## the gas-phase insertion Ta(CH3)3Cl2 + SiHCl → Ta(SiHClCH3)(CH3)2Cl2
ωB97X-D3(BJ) results
Hirshfeld charge on the Ta in the product: 0.52 e
Hirshfeld charge on the Si in the product: 0.20 e